Simulation summary

r2SCAN+D4 predicts that orthorhombic tungsten(VI) dichloride dioxide [Pmc2₁] has a density ρ of 4.01 g/cm3 and a decomposition energy ΔE_d (compound minus competing phases) of -9 meV/atom. Measurements on WO2Cl2 (phase not stated) find a density of 4.67 g/cm³.
DFT (r2SCAN) predicts that CaCd2P2 [P-3m1] has a high-frequency dielectric constant of 9.89.